* bare copper(111) versus amorphous HfO2, OH coverage 6.7 nm⁻², initial uptake of (cyclopentadienyl)tris(dimethylamido)hafnium after the inhibitor methanesulfonic acid (100 Pa; a full layer wherever it stays), precursor partial pressure 10 Pa: transition-state theory on r2SCAN+rVV10 (no better than guessing on published processes) (remark: this method missed its lab check on sticking probabilities; first steps on ideal surfaces, not a film's selectivity; one patch of a glass that a learned potential made; this approach missed its lab check on selectivity; uptake on Cu(111) is rough; uptake on HfO2 is rough) log10 of the uptake rate ratio of Cu(111) to HfO2 at 150 °C 8.5, log10 of the uptake rate ratio of Cu(111) to HfO2 at 250 °C 7.8